Computed values

manganese scandium iridium oxide (MnScIrO6) (P-31c, No. 163) was studied in r2SCAN+U, where its plasma frequency equals 1.75 eV, its rms Fermi velocity equals 2.29 ×10⁵ m/s, its resistivity times mean free path equals 42.8 ×10⁻¹⁶ Ω m², its lowest plasma frequency equals 1.66 eV, its highest plasma frequency equals 1.91 eV and its resistivity times mean free path along best axis equals 37.0 ×10⁻¹⁶ Ω m².